First-principles data

Task: estimate the HLE16 result for the neutral V_Zn defect (site 1 of 3) in ordered Mg0.5Zn0.5O in Pmm2 (32-site supercell).
Answer: net spin magnetization integrated over the cell 2.004 μB and maximum site-projected spin moment 0.463 μB

Task: estimate the GGA-PBEsol result for a neutral Mn-on-Ti antisite in TiMnO4 in P2/c (24-atom cell) (remark: not the ground state).
Answer: net spin magnetization integrated over the cell 15 μB and maximum site-projected spin moment 2.505 μB

Q: What does r2SCAN+rVV10 give for the neutral V_Cr defect in W2CrSe4Te2 in P3m1 (36-site supercell) (remark: doubtful: the moment doesn't fit the electron count, so bands are partly filled on this k-mesh)?
A: The net spin magnetization integrated over the cell is 6.99 μB and the maximum site-projected spin moment is 2.853 μB.

Task: estimate the GGA-PBEsol result for Sr substituting for Ti in TiS2 in I41/amd (1 in 8) (remark: doubtful).
Answer: net spin magnetization integrated over the cell 0.483 μB and maximum site-projected spin moment 0.048 μB

Q: What does GGA-PBEsol give for the neutral H_i defect in antifluorite Rb2O (24-site supercell) (remark: doubtful)?
A: The net spin magnetization integrated over the cell is 0.111 μB and the maximum site-projected spin moment is 0.004 μB.

Q: What does r²SCAN give for the neutral V_N defect (next to 2 Al and 4 Sc) in ordered Sc0.8Al0.2N in I4/m (30-site supercell) (remark: doubtful)?
A: The net spin magnetization integrated over the cell is 0.320 μB and the maximum site-projected spin moment is 0.021 μB.

Task: estimate the r²SCAN result for TiIn7As5Sb3 in Cm (far configuration).
Answer: net spin magnetization integrated over the cell 1.997 μB and maximum site-projected spin moment 0.872 μB

Task: estimate the SCAN+rVV10 result for the neutral V_Fe defect in FeCl4 in Cmmm (40-site supercell).
Answer: net spin magnetization integrated over the cell 6.001 μB and maximum site-projected spin moment 3.283 μB

Task: estimate the r²SCAN result for a neutral N vacancy (site 6 of 6) in GaAl5N6 in P3m1 (48-atom cell) (remark: doubtful).
Answer: net spin magnetization integrated over the cell 0.185 μB and maximum site-projected spin moment 0.011 μB

Q: What does GGA-PBEsol give for the Sb_Se defect in NpOSe in P4/nmm (1-in-8 replacement)?
A: The net spin magnetization integrated over the cell is 23.74 μB and the maximum site-projected spin moment is 2.747 μB.

Task: estimate the TM result for the Fe_Sc defect (site 3 of 3) in monoclinic Sc2O3 (1-in-12 replacement).
Answer: net spin magnetization integrated over the cell 5 μB and maximum site-projected spin moment 3.986 μB

Task: estimate the HISS result for V substituting for U in USiS in P4/nmm (1 in 8).
Answer: net spin magnetization integrated over the cell 15.06 μB and maximum site-projected spin moment 1.897 μB